[DD-RSH-CAM] zinc-blende aluminium phosphide (space group F-43m), substitutional Si impurity at the P site (Si_P) (remark: this method missed its lab check on levels): luminescence band width at room temperature for capture of an electron by the defect with charge 0 = 0.38 eV
[PBEsol] P42/nmc Ge:ZrO2 (12.5% Ge on the cation sublattice, dopants filling adjacent (100) cation planes in sequence, indexed in the polar-phase cell), Zr28Ge4O64 supercell, zero stress (remark: not checked against measurements): minimum pseudocubic lattice parameter = 5.068 Å, pseudocubic lattice parameter bpc, with apc ≤ bpc ≤ cpc = 5.070 Å, largest pseudocubic lattice parameter = 5.156 Å
[TASK on r²SCAN geometries] 4H-SiC (P63mc) with Bi on 6.25% of the Si sites (3.0×10²¹ cm⁻³), periodic array of neutral dopants, site beside 4 C (quasi-cubic), at the undoped r2SCAN lattice, site symmetry 3m, no spin-orbit coupling (remark: not checked against measurements; another form is close in energy, and other methods may prefer it; its carriers are neither clearly free nor bound): shift of the valence band maximum on doping, referenced to the host atomic cores = -0.017 eV, band-unfolding weight of the VBM state = 83 %, VBM weight on Bi = 7.2 %
[r²SCAN-D4/SMD//B3LYP-D4] aqueous Sn-O scission with OH⁻ as the etching species (Sn(OH)3-OSn(OH)3 cluster for SnO2), hydrolysis reaction, 4 additional explicit waters, etchant concentration 1 mol/L (remark: this method missed its lab check; the change with temperature is unreliable; the metal has fewer neighbors than in many solids, so may react far more easily than its film; the metal may hold too few waters; ωB97M-V's barriers on metals are below measured ones; forms with a further bridge, which can be much lower, were left out): log10 of the reaction rate per bond in 1/s from the Eyring equation at 80 °C with 1 M etchant = 6.7
[LAK on r²SCAN geometries] amorphous In-Ga-Zn oxide (In:Ga:Zn = 3:1:2), In atom (neighbours O at 2.07, 2.11, 2.15, 2.19, 2.28 and 2.54 Å; nearest metal Ga at 3.12 Å; 5.23 Å from the defect) at an O vacancy (charge +1; the missing O was bonded to 3 In; nearest metals In at 2.1 Å, In at 2.3 Å, In at 3.0 Å, Zn at 3.4 Å and Zn at 3.4 Å) (remark: not checked against measurements; a learned potential made the glass; it may ionize in a larger cell; the isotropic part lacks core polarization; this form is never the stable one in HSE06): isotropic hyperfine constant A_iso of ¹¹⁵In = 72.6 MHz, smallest-magnitude eigenvalue of the In-115 hyperfine matrix = 71.1 MHz, principal hyperfine parameter Aii of ¹¹⁵In (second largest in magnitude) = 71.6 MHz, ¹¹⁵In hyperfine coupling tensor principal component (largest in magnitude) = 75.2 MHz
[DD-PBE0] one added water molecule (whole or as two hydroxyls) in amorphous Ga2O3, at a site beside a void where it rests at charge 0 as a whole molecule, with O bonded to Ga at 2.20 Å, Fermi level at the conduction band minimum, against water vapour (remark: a learned potential made the glass; not checked against measurements, and a related check on crystals missed; without dispersion; one site in one model): formation energy at charge 0 = -0.06 eV
[r2SCAN] reduced-density amorphous InGaZnO4 (ρ = 5.24 g cm⁻³), O atom (bonded to 2 In, 1 Ga and 1 Zn; to 1 In, 1 Ga and 1 Zn without the defect; 2.62 Å from the defect) at interstitial H (charge -1; as H on metal; nearest metals Ga at 1.5 Å, Ga at 2.8 Å, Zn at 3.0 Å, Ga at 3.1 Å and Zn at 3.7 Å) (remark: such values missed their lab check; a learned potential made the glass; usually not the lowest form at this charge): ¹⁷O quadrupolar coupling constant C_Q = 0.88 MHz, EFG asymmetry parameter η = 0.55
[PBEsol on HSE06 geometries] diamond cubic elemental silicon, N-C pair (N_i–C_Si), defect charge 0, electron spin 1/2, point symmetry ~C1: sum of C atomic spin populations = 0.03 electrons, sum of N atomic spin populations = 0.01 electrons, sum of Si atomic spin populations = 0.95 electrons